Simulation summary

film of ScPd<sub>3</sub> (100) (Pm-3m) on ThO<sub>2</sub> (111) (Fm-3m), lattice match 3 by r2SCAN+rVV10 with HSE06 band edges (remark: this method failed a lab check: a barrier's change between two metals on one substrate) => n-type Schottky barrier 2.95 eV, p-type Schottky barrier 3.08 eV
C2/m Ni3Sn4(100) on Cmc21 Si2N2O(110) by r2SCAN+rVV10 with HSE06 band edges (remark: this method failed a lab check: a barrier's change between two metals on one substrate) => n-type Schottky barrier 4.19 eV, p-type Schottky barrier 2.46 eV